Calculated properties

ωB97M-V//r2SCAN+rVV10 gives the reaction GeH4(g) + Cl* → H* + GeH3Cl(g) (exchange with a surface group; the two bonds swap partners) at a surface Si atom on Cl-covered Si(001)-2×1, strained by −3.0% in its plane (surface supercell of 2.22 nm²) (remark: not checked against measurements) an adsorption energy before reaction (negative if bound) of -0.16 eV, a reaction energy (from the separated reactants to the separated products) of 0.21 eV and a reaction energy (from the separated reactants to the adsorbed products, before desorption) of 0.29 eV. PW6B95-D3(BJ)//ωB97X-D3(BJ) predicts that the gas-phase ligand-exchange reaction TaF$_5$ + Zn(C$_2$H$_5$)$_2$ → Ta(C$_2$H$_5$)F$_4$ + Zn(C$_2$H$_5$)F (remark: not checked against measurements) has a reaction enthalpy at 298 K of 39.1 kJ/mol. PBEsol gives diffusion of copper atoms along the Σ9 coincidence-site-lattice symmetric tilt boundary (221)[1-10] in fcc gold (remark: the same calculation in r2SCAN missed its lab check) an energy of the substitutional Cu above the most stable state of Cu there of 0.00 eV, an energy of the pair of substitutional Cu and a vacancy on Au sites above the most stable state of Cu there of 0.58 eV and an energy of the Cu interstitial or interstitialcy above the most stable state of Cu there of 0.19 eV. r2SCAN+rVV10 predicts that the reaction MoF6 → MoF5* + F* at a full inhibitor layer of trimethoxy(propyl)silane (bound by Si(nPr)(OMe)3 → SiC5H13O2* + CH2O* + ½ H2; 2.0 per nm²), less one molecule per cell, on clean W(110) (supercell area of 1.48 nm²) (remark: not checked against measurements; from a constrained structure, not a true saddle; other bonds change too; the reference layer relaxed to a lower form) has a transition-state energy (relative to the separated reactants) of -4.06 eV, an activation barrier (from the adsorbed state) of 0.12 eV and a shift of the transition-state energy by the inhibitor (inhibited less uninhibited surface, each at its best site) of -0.82 eV. PBEsol + Landauer transport predicts that C at the (10-12)[1-210] symmetric tilt grain boundary in hcp Ru (interstitial solute, areal density 2.92 nm⁻²) (remark: the same calculation in r2SCAN missed its lab check on pure metals' clean boundaries; may not be converged) has a specific resistance added to the clean boundary's of 0.001 fΩ m², a specific resistance of 0.545 fΩ m², a mean electron reflection probability of 48.5 % and a Landauer conductance per area of 0.8901 ×10¹⁵ S/m². r2SCAN predicts that an O atom (bonded to 1 In, 1 Ga and 2 Zn; 3.30 Å from the defect) at interstitial H (charge -1; as H on metal; nearest metals Ga at 1.7 Å, Zn at 1.7 Å, Zn at 3.4 Å, In at 3.6 Å and Zn at 3.6 Å) in amorphous InGaZnO4 of low density (4.75 g/cm³) (remark: such values missed their lab check; a learned potential made the glass; usually not the lowest form at this charge; the sign means little, as η is near 1) has a quadrupole coupling C_Q of ¹⁷O of -3.13 MHz and a field-gradient asymmetry η of 0.99. r2SCAN-D4//ωB97X-D3(BJ) gives the gas-phase dissociation MoCl2(CO) → MoCl2 + CO (remark: not checked against measurements; a ground state's spin is unsure) a bond dissociation energy at 0 K of 1.31 eV. PBEsol predicts that S at the fcc Ir Σ9 (221)[1-10] symmetric tilt GB (one solute per 0.89 nm² of boundary area) (remark: only its sign in r2SCAN was checked against measurements) has a Rice-Wang change in the work of separation per solute atom (negative if embrittling) (solute at its most stable site on either fracture surface) of -3.48 eV. PBEsol gives indium(III) phosphide in F-43m (equitriaxial tensile stress state) (remark: not checked against measurements) an ideal hydrostatic tensile strength (first peak of the true stress) of 10.1 GPa and an engineering mean linear strain at the peak stress of 14 %. RPBE + Boltzmann transport with electron-phonon scattering predicts that D022 NbNi$_3$ (remark: the same calculation in r2SCAN missed its lab check) has a phonon-limited resistivity at 295 K (along a) of 10.1 μΩ cm, a phonon-limited resistivity at 295 K (along c) of 18.9 μΩ cm, a phonon-limited resistivity at 295 K (from the conductivity's mean over directions) of 12.0 μΩ cm and an electron mean free path at 295 K, as ρλ over the phonon-limited resistivity of 11.4 nm. RPBE//rev-vdW-DF2 predicts that C$_2$H$_2$ on the Si-terminated C49-TiSi$_2$(021) surface (a < c < b) (remark: the same calculation in rev-vdW-DF2 missed its lab check) has an adsorption energy (negative if bound) of -1.76 eV and a formation energy (against CH4(g) and H2(g)) of 2.77 eV. rev-vdW-DF2 gives the band of the Si-N stretch of NH2 bonded to Si (mixed with the motion of the slab's own bonds; 7 modes per cell) on (101) surface of α-cristobalite SiO$_2$ with 4.9 NH$_2$ groups per nm² (simulation cell of 1.6 nm²) (remark: one of several forms of this termination) a mean length of the stretching bonds of 1.719 Å.